Computed values

## orthorhombic LaMg2Pt [Cmcm, #63], no spin
DFT-r2SCAN results
E_f: -0.76 eV per atom